First-principles data

Pt(CH3C(O)CHC(CH2)O) adsorbed on Si-terminated PtSi(011) (axes b < a < c) by rev-vdW-DF2 -> shortest interfacial Pt–Si bond, adsorbate Pt to surface Si 2.26 Å, shortest Pt(adsorbate)–Pt(surface) bond length 2.79 Å, shortest interfacial C–Si bond, adsorbate C to surface Si 1.95 Å, shortest interfacial O–Si bond, adsorbate O to surface Si 1.68 Å, longest intra-adsorbate C-C bond length 1.49 Å, Pt-O bond length of the adsorbed species 2.26 Å